DFT results

formula, symmetry, system, measured, method, result
TlZnGaO4, No. 160, -, -, r²SCAN, density 7.83 g cm⁻³; E_hull (compound itself excluded from the hull) 41 meV per atom; E_coh 4.02 eV/atom
Pt5Ge, C2/m, (023) surface, -, r²SCAN, E_surf 1.44 J m-2
Th5Rh2, No. 15, -, -, r²SCAN, net magnetic moment μ 0.00 Bohr magnetons per atom
YIr3P, No. 129, -, -, r²SCAN, shear modulus G 86 GPa; Young's modulus 230 GPa
Zn3ScMo2O8, P-1, -, -, "r2SCAN+U, with HSE06's ε∞", highest Γ-point phonon frequency including LO–TO splitting 688 cm⁻¹; highest principal index of refraction 2.36
CuCd2GaSe4, No. 121, -, -, r²SCAN, density 5.56 g cm⁻³; E_hull (compound itself excluded from the hull) 22 meV per atom; E_coh 3.02 eV/atom
Mo3S4, R-3, -, -, PBEsol, B_0 77 GPa
MgMnCr4O8, F-43m, -, -, "derived from Berry phases under strain for piezoelectricity (r2SCAN+U, with HSE06's ε∞)", piezoelectric sensing figure of merit of a clamped film 0.3 GV/m
Ca2NiSi, No. 62, -, -, r²SCAN, hyperbolic bandwidth 0.29 eV; C* (CIE L*C*h) 1; L* 66; a* 0.00; b* 1; flat-surface absorptance averaged over the solar spectrum 55 %
Si2Se, No. 63, -, -, r2SCAN+D4, E_form -0.20 eV/atom
Li5Cu(PO4)2, No. 6, -, -, HSE06, computed E_gap 4.14 eV
Sr3AlSb3, No. 64, -, band gap = 0.7 eV, DD-r2SCANH with spin-orbit coupling, computed E_gap 1.08 eV
Pd3Ge4, No. 166, -, -, r2SCAN+rVV10, shear modulus G 31 GPa; Young's modulus 86 GPa
ErBiO3, No. 62, -, -, HSE06, mean atomic volume 14.7 Å3/atom
ordered Ga0.25Al0.75P, No. 215, -, -, "full matrix elements in PBEsol, on HSE06's bands", μ_h from full matrix elements 120 cm² V⁻¹ s⁻¹
Ge5Te6, No. 166, -, -, r2SCAN+rVV10, "phonon mean-free-path at a normalised accumulated thermal conductivity of 0.5 at 300 K (Peierls–Boltzmann equation, r²SCAN) 10.1 nm; fractional four-phonon contribution to the inverse lifetime of heat-carrying phonons at 300 K from Boltzmann transport theory at the r2SCAN level 12.2 %"
Al2MoO6, No. 136, -, -, perturbation theory (r2SCAN), optical dielectric constant (AMSET input) 5.2
MoNi8, No. 139, -, -, r2SCAN+rVV10, net magnetic moment μ 0.19 Bohr magnetons per atom
Mg2RhGe, No. 194, -, -, r²SCAN, average interband ε_2 from 800 to 2500 nm 17.7; average C_abs/V of a small sphere in water (λ = 700–1350 nm) 4.4 μm² per μm³; average C_abs/V of a small sphere in water (λ = 400–700 nm) 21.9 μm² per μm³
scandium dioxide (ScO2), No. 12, (001) slab, -, r²SCAN, E_surf 1.19 J m-2
SrZn2N2, No. 164, -, -, "AMSET without the carriers' screening of phonons (r2SCAN's bands fitted to HSE06's, with spin-orbit coupling)", "Fröhlich scattering fraction for electrons in the impurity-free crystal at 900 K 99 %; ratio of the maximum n-type power factor along the best axis to the worst-axis power factor at the same carrier concentration (AMSET, 900 K) 1.0; n-type PF_max at 900 K (AMSET, best axis) 4.1 μW/(cm K²); AMSET n-type conductivity at 900 K for n = 10¹⁹ cm⁻³ 80 S/cm; AMSET-calculated mobility at 900 K for an electron concentration of 10¹⁹ cm⁻³ 50 cm² V⁻¹ s⁻¹"
Ti2AlSi3, No. 38, -, -, "phonons alone in r2SCAN, at 300 K", electronic mean free path ℓ at T = 300 K 11.7 nm; resistivity due to electron-phonon scattering at 300 K 20.82 μΩ-cm
Na5WO4N, No. 36, -, -, HSE06, computed E_g^dir 4.82 eV
tetragonal germanium disulfide, No. 122, -, -, PBEsol, maximum longitudinal piezoelectric stress coefficient 0.02 C/m2; largest d_33 over all crystal orientations 1.9 pC/N; piezoelectric voltage coefficient g_33 along the direction of its maximum 23.5 mV m/N; maximum shear-mode piezoelectric charge coefficient 13.7 pC/N; hydrostatic charge constant (d_h) 0.0 pC/N; maximum thickness-extensional electromechanical coupling k_t² 0.0 %